{"compound": "MgHf3O4", "space_group": "Pm-3m", "method": "MACE-MPA-0 (machine-learned potential)", "bulk modulus [GPa]": 325}
{"compound": "PtNiSi2", "space_group": "Pmc2_1", "method": "r2SCAN-L", "volume per atom [Å³ per atom]": 13.7}